First-principles data

- rock-salt ZrC in Fm3̄m, no. 225: WC density of electronic states g(E) within roughly 0.4 eV on either side of the Fermi level 0.168 states/eV per atom
- Ta₅W₆Mo intermetallic in Immm, no. 71: r2SCAN density of electronic states g(E) within roughly 0.4 eV on either side of the Fermi level 0.617 states/eV per atom
- Ir2Ni4GaSi in P-4m2: v2-sregTM density of electronic states g(E) within roughly 0.4 eV on either side of the Fermi level 0.838 states/eV per atom, spin polarization near E_F -37.73 %, maximum local spin moment 0.689 μB
- niobium boride NbB₃ in C2/c, no. 15, substitutional tungsten impurity at the niobium site (WNb), 25% W: vdW-DF2 density of electronic states g(E) within roughly 0.4 eV on either side of the Fermi level 0.263 states/eV per atom
- niobium molybdenum carbide Nb₂Mo₂C₃ in C2/m, no. 12, substitutional titanium impurity at the niobium site (TiNb), 1 in 8: MS-B86bl density of electronic states g(E) within roughly 0.4 eV on either side of the Fermi level 0.399 states/eV per atom
- SnGeIn4Se8 in R3m: r2SCAN+D3(BJ) density of electronic states g(E) within roughly 0.4 eV on either side of the Fermi level 0.226 states/eV per atom
- zirconium gallium germanide Zr₄GaGe₇ in C2, no. 5, substitutional hafnium impurity at the zirconium site (HfZr) (next to 10 Ge), 1 in 16: HSE06 density of electronic states g(E) within roughly 0.4 eV on either side of the Fermi level 0.195 states/eV per atom
- hafnium molybdenum nitride HfMo₂N₃ in P6₃22, no. 182, neutral interstitial oxygen (Oᵢ), 36-atom cell: r2SCAN density of electronic states g(E) within roughly 0.4 eV on either side of the Fermi level 0.320 states/eV per atom
- ZrMn₂Pd₉ intermetallic in P4/mmm, no. 123, neutral manganese-on-palladium antisite (MnPd) (site 2 of 4), 24-atom cell: r2SCAN density of electronic states g(E) within roughly 0.4 eV on either side of the Fermi level 0.480 states/eV per atom, spin polarization near E_F 6.58 %, total magnetization of the cell 22.76 μB, maximum local spin moment 4.143 μB
- Mg₁₄InBi intermetallic in P6̄m2, no. 187: PBEsol density of electronic states g(E) within roughly 0.4 eV on either side of the Fermi level 0.430 states/eV per atom
- zirconium germanide Zr₃Ge in I4̄, no. 82, substitutional niobium impurity at the zirconium site (NbZr) (13-fold site), 8.33% Nb: HSE06 density of electronic states g(E) within roughly 0.4 eV on either side of the Fermi level 0.688 states/eV per atom
- silver copper iodide AgCu₂I₄ in I4̄, no. 82: GFN1-xTB (tight binding) density of electronic states g(E) within roughly 0.4 eV on either side of the Fermi level 1.462 states/eV per atom
- InAlPSb in P3m1, no. 156, substitutional bismuth impurity at the antimony site (BiSb), 25% Bi: r2SCAN+rVV10 density of electronic states g(E) within roughly 0.4 eV on either side of the Fermi level 0.092 states/eV per atom
- ZrPtPdIn intermetallic in F4̄3m, no. 216, neutral zirconium-on-platinum antisite (ZrPt), 32-atom cell: MS0 density of electronic states g(E) within roughly 0.4 eV on either side of the Fermi level 0.590 states/eV per atom
- Mg₃YCu₈ intermetallic in P1, no. 1, neutral copper vacancy (VCu) (site 3 of 4), 36-atom cell: r2SCAN density of electronic states g(E) within roughly 0.4 eV on either side of the Fermi level 0.439 states/eV per atom
- BaIr in P63/mmc, neutral Ba vacancy, 32-atom cell: r2SCAN+D3(BJ)+SOC (remark: doubtful) density of electronic states g(E) within roughly 0.4 eV on either side of the Fermi level 0.688 states/eV per atom
- hafnium nitride HfN in P6₃/mmc, no. 194: HISS density of electronic states g(E) within roughly 0.4 eV on either side of the Fermi level 0.190 states/eV per atom
- Y8CTe4Se3 in R-3m, neutral Y vacancy (13-fold site), 32-atom cell: r2SCAN density of electronic states g(E) within roughly 0.4 eV on either side of the Fermi level 0.318 states/eV per atom
- barium bismuth oxide Ba₃BiO in Pm3̄m, no. 221, substitutional indium impurity at the bismuth site (InBi), 1 in 8: r2SCAN (remark: doubtful) density of electronic states g(E) within roughly 0.4 eV on either side of the Fermi level 0.529 states/eV per atom
- MgTi in P4/nmm, Mn substituting for Mg, 1 in 18: HSE06 density of electronic states g(E) within roughly 0.4 eV on either side of the Fermi level 0.359 states/eV per atom, spin polarization near E_F -16.50 %, maximum local spin moment 4.510 μB
- Zr₂MoRh intermetallic in P4/mmm, no. 123: r2SCAN+SOC density of electronic states g(E) within roughly 0.4 eV on either side of the Fermi level 0.778 states/eV per atom
- barium palladium silver antimonide Ba₂PdAg₃Sb₄ in P4̄m2, no. 115, neutral barium vacancy (VBa), 30-atom cell: PBEsol density of electronic states g(E) within roughly 0.4 eV on either side of the Fermi level 0.432 states/eV per atom
- Ti₃NbC₂N₂ in Pm, no. 6, neutral titanium vacancy (VTi) (site 2 of 4), 32-atom cell: HSE06 density of electronic states g(E) within roughly 0.4 eV on either side of the Fermi level 0.229 states/eV per atom
- Zr₂PdNi₃In₂ intermetallic in P4̄m2, no. 115, substitutional yttrium impurity at the zirconium site (YZr), 1 in 8: r2SCAN density of electronic states g(E) within roughly 0.4 eV on either side of the Fermi level 0.659 states/eV per atom
- CaAuAl in P31m: MS2 density of electronic states g(E) within roughly 0.4 eV on either side of the Fermi level 0.521 states/eV per atom
- In in I4/mmm, Li substituting for In, 1 in 32: HSE06 density of electronic states g(E) within roughly 0.4 eV on either side of the Fermi level 0.391 states/eV per atom
- CaPd₂Ga₃ intermetallic in P6/mmm, no. 191, substitutional tantalum impurity at the calcium site (TaCa), 1 in 6: r2SCAN density of electronic states g(E) within roughly 0.4 eV on either side of the Fermi level 0.376 states/eV per atom
- hafnium germanide Hf₃Ge₂ in P4/mbm, no. 127, substitutional sodium impurity at the germanium site (NaGe), 1 in 12: HSE06 density of electronic states g(E) within roughly 0.4 eV on either side of the Fermi level 0.522 states/eV per atom
- Sr₂IrNi intermetallic in R3m, no. 160, substitutional ruthenium impurity at the iridium site (RuIr), 1 in 7: r2SCAN+rVV10 density of electronic states g(E) within roughly 0.4 eV on either side of the Fermi level 0.918 states/eV per atom, spin polarization near E_F -14.95 %, total magnetization of the cell 3.186 μB, maximum local spin moment 1.069 μB
- Ru2Rh3CoAl6 in I4/mmm, neutral Co-on-Rh antisite (site 1 of 2), 24-atom cell: HSE06 (remark: doubtful) density of electronic states g(E) within roughly 0.4 eV on either side of the Fermi level 0.196 states/eV per atom
- Ru₃AuAl₄ intermetallic in Pmmm, no. 47, substitutional germanium impurity at the aluminum site (GeAl) (next to 6 Al and 8 Ru), 1 in 16: r2SCAN+SOC density of electronic states g(E) within roughly 0.4 eV on either side of the Fermi level 0.189 states/eV per atom
- Y3AgIn5 in P31m, neutral In vacancy (12-fold site), 27-atom cell: r2SCAN density of electronic states g(E) within roughly 0.4 eV on either side of the Fermi level 0.409 states/eV per atom